First-principles data

When zinc-blende BP (space group F-43m) is calculated with DFT (PBEsol), the energy of formation is -0.44 eV per atom. Experimentally, it has a formation enthalpy of -0.598 eV/atom (cubic, 298 K).
When ZnIn2Te4 (zinc indium telluride) (space group I-4, No. 82) is calculated with B3LYP, the theoretical band gap is 1.79 eV. Experimentally, it has a band gap of 1.4 eV (indirect, photoconductivity).
When rocksalt silver(I) fluoride (space group Fm-3m, No. 225) is calculated with DFT (PBE), the energy of formation is -0.93 eV per atom. As measured, it has a formation enthalpy of -204.6 kJ/mol (rock salt (B1), 298.15 K).
We ran revTPSS on perovskite KTO and found that its bulk modulus is 200 GPa. When it is measured, the bulk modulus is 235 GPa (cubic perovskite, adiabatic).